First-principles data

[PBEsol ΔSCF on HSE06 geometries] amorphous HfO2 on amorphous Al2O3, O atom (bonded to 1 Al at 1.83 Å and 2 Hf at 2.06 to 2.12 Å; 1.6 Å from the defect's centre; 1.3 Å into the amorphous HfO2 from the interface) at an O vacancy (charge +2; 1.7 Å into the amorphous HfO2 from the interface) in a stack (remark: atoms' shifts narrowly missed their lab check; one small model of the interface; includes a wider rearrangement of the stack): ΔEB(O 1s) referenced to the average line position inside the a-HfO₂ layer without the defect = 0.87 eV, O 1s core-level shift in the initial-state approximation, relative to the average for atoms inside the amorphous HfO₂ in the absence of the defect = 0.58 eV, final-state relaxation component of the oxygen 1s photoemission shift from the average line inside the amorphous HfO₂ before the defect is introduced = 0.29 eV
[PBEsol ΔSCF on HSE06 geometries] HfO₂/SiO₂/Si(001), O atom (bonded to 2 Si at 1.62 Å with an angle of 147°; 3.3 Å from the defect's centre; 2.5 Å into the amorphous SiO2 from the Si/SiO2 interface at the channel's upper face) at a Si dangling bond (backed by two Si and one O) with added OH (charge 0; 0.2 Å into the amorphous SiO2 from the Si/SiO2 interface at the channel's upper face) in a stack (remark: atoms' shifts narrowly missed their lab check; one small model of the interface): O 1s XPS chemical shift from the mean line inside the amorphous SiO₂ on the top face of the channel in the defect-free stack = 0.15 eV, initial-state part of the O 1s shift (relative to the mean line inside the amorphous SiO2 on the channel's upper face without the defect) = 0.16 eV, final-state (screening) part of the O 1s shift (relative to the mean line inside the amorphous SiO2 on the channel's upper face without the defect) = -0.01 eV
[r2SCAN ΔSCF on HSE06 geometries] Hf0.5Zr0.5O2/SiO2 on Si(001), mean line of the regular O atoms inside the amorphous SiO2 on the channel's lower face in a stack (remark: one small model of the interface; includes this model's interface dipole): O 1s core-level shift relative to the mean binding energy inside the amorphous SiO₂ on the channel's top face = -0.01 eV
[LAK ΔSCF on r2SCAN geometries] glassy InGaZnO₄, O atom (neighbours Ga at 1.85 Å (which has 4 O), In at 2.08 Å (3 O), In at 2.26 Å (6 O); 3.91 Å from the defect) at an O vacancy holding one H (charge -1; as H on metal; the missing O was bonded to 1 In and 3 Zn; nearest metals Zn at 1.7 Å, Zn at 1.9 Å, Zn at 2.6 Å, In at 3.1 Å and Ga at 3.3 Å) (remark: not checked against measurements; a learned potential made the glass; metals trap two of the electrons, and in HSE06 such forms are almost never as stable as charge +1; without the cell's charged background, about 0.2 eV higher per unit of positive charge): O 1s XPS binding energy shift vs. the mean over O atoms in the defect-free film = -1.01 eV
[HSE06 ΔSCF on r2SCAN geometries] amorphous mixed oxide of indium, gallium and zinc in the atomic proportions 5:1:6, O atom (neighbours Zn at 1.97 Å (which has 5 O), Zn at 1.98 Å (3 O), In at 2.06 Å (5 O), Zn at 2.43 Å (4 O); 2.81 Å from the defect) at interstitial H (charge -1; as H on metal; nearest metals Zn at 1.6 Å, Zn at 1.7 Å, In at 2.7 Å, In at 3.4 Å and Ga at 3.6 Å) (remark: not checked against measurements; a learned potential made the glass; usually not the lowest form at this charge; includes a lasting rearrangement of the glass; without the cell's charged background, about 0.2 eV higher per unit of positive charge): O 1s XPS binding energy shift vs. the mean over O atoms in the defect-free film = -0.56 eV
[PBEsol ΔSCF on HSE06 geometries] SiO2 on Si0.75Ge0.25(001) strained to Si, O atom (bonded to 2 Si at 1.61 to 1.67 Å with an angle of 137°; 2.8 Å from the defect's centre; 0.7 Å into the amorphous SiO2 from the interface) at interstitial H (charge -1; 3.3 Å into the amorphous SiO2 from the interface) in a stack (remark: atoms' shifts narrowly missed their lab check; one small model of the interface; the alloy is an ordered stand-in; a bond of the stack has broken): change in the same atom's O 1s binding energy on introducing the defect = -0.41 eV, initial-state O 1s binding energy shift relative to the same atom in the defect-free structure = -0.40 eV, final-state relaxation contribution to the O 1s BE shift vs. the same atom with no defect = -0.01 eV
[r2SCAN ΔSCF] amorphous mixed oxide of indium, gallium and zinc in the atomic proportions 2:1:2, O atom (neighbours Ga at 1.95 Å (which has 4 O), Zn at 2.09 Å (4 O), In at 2.13 Å (5 O), In at 2.28 Å (6 O); 2.47 Å from the defect) at an O vacancy (charge +2; the missing O was bonded to 3 In; nearest metals In at 2.2 Å, In at 2.9 Å, In at 3.0 Å, Zn at 3.1 Å and Ga at 3.6 Å) (remark: not checked against measurements; a learned potential made the glass; without the cell's charged background, about 0.2 eV higher per unit of positive charge): O 1s XPS binding energy shift vs. the mean over O atoms in the defect-free film = 0.61 eV
[r2SCAN ΔSCF] amorphous indium-zinc oxide (1:5 In:Zn), O atom (neighbours Zn at 1.95 Å (which has 4 O), Zn at 2.04 Å (5 O), In at 2.15 Å (5 O), In at 2.24 Å (4 O); 2.93 Å from the defect) at an O vacancy holding one H (charge -1; as H on metal; the missing O was bonded to 3 In; nearest metals In at 2.1 Å, In at 2.1 Å, In at 2.3 Å, In at 3.5 Å and Zn at 3.5 Å) (remark: not checked against measurements; a learned potential made the glass; it may ionize in a larger cell; metals trap two of the electrons, and in HSE06 such forms are almost never as stable as charge +1; without the cell's charged background, about 0.2 eV higher per unit of positive charge): O 1s XPS binding energy shift vs. the mean over O atoms in the defect-free film = -0.44 eV